Simulation summary

When Os (P63/mmc) is measured, a = 2.734, c = 4.32 Å (hcp) and the density is 22.61 g/cm³ (cph, 293 K). Within DFT (PBE), hexagonal osmium in P63/mmc is found to have a unit-cell edge length a of 2.753 Å, a unit-cell parameter c of 4.348 Å, a mass density of 22.13 g/cc, an average nearest-neighbour interatomic distance of 2.693 Å and a shortest interatomic distance of 2.693 Å. A Cl substitutional on I (Cl_I) (site 2 of 2) in orthorhombic Br3 I3 Ru2 in Amm2 (site fraction 1/12) was studied in PET-OMat-S (machine-learned potential) (remark: doubtful: it includes the strain energy of another functional's geometry), where its substitution energy equals -0.77 eV. The (010) facet of marcasite sodium superoxide (11.1 Å thin film) was studied in DFT (r2SCAN), where its WF equals 5.07 eV. The (001) facet of orthorhombic Si6 Ta2 W1 in C222 (13.1 Å thin film) was studied in DFT (r2SCAN), where its DOS near E_F (about ±0.2 eV) equals 0.546 states/eV per atom. tetragonal HZO in P-4m2 was studied in DFT (PBEsol), where its unit-cell edge length a equals 3.576 Å and its unit-cell parameter c equals 5.172 Å. Within DFT (r2SCAN), the (010) facet of orthorhombic Si2 Ta1 Y1 in Pmc21 (5.3 Å thin film) (remark: doubtful: it includes the strain energy of another functional's geometry) is found to have an E_surf of 1.59 J/m2. Within RPBE, LaY2AlO6 in Cmc21 is found to have an average electron effective mass of 0.59 m_0. Within DFT (PBEsol), the (110) surface of MnZn in Pm-3m (4.2 Å film) is found to have a magnetic moment of 1.65 μB/atom. The neutral H interstitial (H_i) in 2H-AuAlO2 (32-atom cell, chemical potentials of the pure elements) was studied in MACE-MPA-0 (machine-learned potential), where its ΔE_f equals 0.74 eV. The (110) facet of tetragonal stannous tungstate in I41md (4.8 Å thin film) was studied in DFT (r2SCAN), where its E_surf equals -0.22 J/m2. The (100) facet of tetragonal tin monophosphide in I4mm (7.7 Å thin film) was studied in PW91 (remark: doubtful: it includes the strain energy of another functional's geometry), where its E_surf equals 0.61 J/m2. Within vdW-DF-C09, a neutral Mo vacancy (V_Mo) (next to 2 Mo, 1 Se and 5 Te) in a sheet of Mo3 Se2 Te6 W1 (24-atom cell, chemical potentials of the pure elements) (remark: doubtful: it includes the strain energy of another functional's geometry) is found to have a ΔE_f of 2.39 eV.